Computed values

rev-vdW-DF2//r²SCAN+rVV10 gives the etch step (*Ge)GeBr3 + H(g) → *Ge• + GeHBr3(g) (H• breaking the last Ge-Ge back bond) on Ge(111) with a full layer of H, one on each top Ge atom (surface unit cell of 1.25 nm²) (remark: r2SCAN+rVV10 missed its lab check on barriers; no saddle was found; semilocal DFT tends to lower or remove radicals' barriers) an overall barrier height with desorption, max(Ej − Ei) for state j after state i of 0.37 eV.
binary-encounter-Bethe (BEB) theory on G0W0 levels//ωB97X-D3(BJ) predicts that gaseous NO2 (name: nitrogen dioxide) (remark: not checked against measurements) has an ionization rate constant Kiz for Maxwellian electrons at Te = 2 eV of 2.9e-17 m³/s, an ionization rate constant Kiz for Maxwellian electrons at Te = 3 eV of 3.3e-16 m³/s, an ionization rate constant Kiz for Maxwellian electrons at Te = 5 eV of 3e-15 m³/s and an ionization rate constant Kiz for Maxwellian electrons at Te = 10 eV of 2e-14 m³/s.
RPBE//rev-vdW-DF2 gives the forward step Al(N(CH3)3)* → Al* + N(CH3)3* on the mixed Al/Ru-terminated RuAl(110) surface an activation barrier relative to the adsorbed reactant of 0.92 eV.
TASK on r²SCAN+rVV10 geometries predicts that 2H-MoTe2 (P63/mmc) with S on 1% of the Te sites (2.6×10²⁰ cm⁻³) (bulk layered crystal, periodic array of neutral dopants, at the undoped r2SCAN+rVV10 lattice, no spin-orbit coupling) (remark: not checked against measurements) has a ratio of doped to pristine conduction band velocity where EF would lie with one electron per dopant, corrected for the array's zone folding of 1.02, a fraction of spectral weight remaining in the unfolded conduction band at the one-electron-per-dopant filling level of 92 %, a sulfur admixture in the conduction band at the level reached if each dopant gave one electron of 0.1 % and a fraction of the conduction band on the replaced host atom prior to doping, at the filling level for one electron per dopant of 0.2 %.
r2SCAN predicts that Ru on the Ti site in rutile (O2Ti) (spin state with total moment 3 μB for defect charge +1 and 2 μB for defect charge 0, metastable form of the defect at charge +1) (remark: depends on the cell's size; such energies were too low in their lab check) has a classical (Franck-Condon) emission energy for radiative electron capture at charge +1 of 0.34 eV and a vertical optical transition energy for electron ionization at q = 0 of 1.82 eV.
r²SCAN ΔSCF on r²SCAN+rVV10 geometries predicts that a surface Ti atom (bonded to 5 N, and to Cl of the adsorbate; 0.1 Å below the adsorbate-free surface's top heavy atom; one of 2 alike) beside intact adsorbed AlMeCl2 on clean (100)-oriented TiN surface (θ = 0.86 nm⁻²) (remark: its lab check passed, but had no case like this) has a Ti 2p3/2 core-level shift with respect to the substrate line of 0.07 eV, a Ti 2p3/2 XPS shift due to initial-state effects, measured from the substrate's own peak of 0.16 eV and a final-state contribution to the Ti 2p3/2 core-level shift relative to the substrate peak of -0.09 eV.
a mean-field microkinetic model on RPBE//rev-vdW-DF2 (worse than guessing on published processes) gives thermal ALD of MoSi2 on Si-terminated hexagonal MoSi2(10-11) from MoF5, then Si3H8 (doses: 10 Pa for 2 s then 100 Pa for 10 s, with 5 s purges) (remark: this model missed its lab check; some by-products' volatility is assumed; saturation is unsure, as dense layers rebuild the surface; no growth of MoSi2; that may be false, as this functional puts deposition too far uphill) a net Mo loading per cycle at T = 100 °C of 0.00 atoms/nm², a net Si loading per cycle at T = 100 °C of 0.00 atoms/nm², a net Mo loading per cycle at T = 200 °C of 0.0058 atoms/nm², a net Si loading per cycle at T = 200 °C of -0.0082 atoms/nm², a net Mo loading per cycle at T = 300 °C of 0.0082 atoms/nm² and a net Si loading per cycle at T = 300 °C of 0.00 atoms/nm².
RPBE predicts that the Nb monomer at an A step (square microfacet) on Ni(111) (remark: the adatom is metastable, as it's lower once it enters or rearranges the surface) has an E_step − E_terrace (adatom at the lower step edge) of -1.197 eV.